{"formula": "In₂MgTe₄", "sg": "I4̄, tetragonal", "xc": "HSE06 with spin-orbit coupling where it matters, averaged at 300 K, over all directions", "direction-averaged hole mass from HSE06 [mₑ]": 0.64}
{"formula": "In₂MgSe₄", "sg": "I4̄, tetragonal", "xc": "HSE06 with spin-orbit coupling where it matters, averaged at 300 K, over all directions", "direction-averaged hole mass from HSE06 [mₑ]": 0.99}
{"formula": "CuAlSiTe4", "sg": "Pc", "case": "carriers: holes", "xc": "HSE06 with spin-orbit coupling where it matters, averaged at 300 K, over all directions", "direction-averaged hole mass from HSE06 [mₑ]": 0.41}
{"formula": "antiperovskite BiNSr₃", "xc": "HSE06 with spin-orbit coupling where it matters, averaged at 300 K, over all directions", "direction-averaged hole mass from HSE06 [mₑ]": 0.18}
{"formula": "ZnBe2Se3", "sg": "Imm2", "xc": "HSE06 with spin-orbit coupling where it matters, averaged at 300 K, over all directions", "direction-averaged hole mass from HSE06 [mₑ]": 0.51}
{"formula": "Al₃GaN₄", "sg": "Cmcm, orthorhombic", "xc": "HSE06 with spin-orbit coupling where it matters, averaged at 300 K, over all directions", "direction-averaged hole mass from HSE06 [mₑ]": 1.24}
{"formula": "Ag₂BeGeSe₄", "sg": "I4̄, tetragonal", "xc": "HSE06 with spin-orbit coupling where it matters, averaged at 300 K, over all directions", "direction-averaged hole mass from HSE06 [mₑ]": 0.59}
{"formula": "Rb2CdZnH2Te2", "sg": "P21/m", "case": "carriers: holes", "xc": "HSE06 with spin-orbit coupling where it matters, averaged at 300 K, over all directions", "direction-averaged hole mass from HSE06 [mₑ]": 0.80}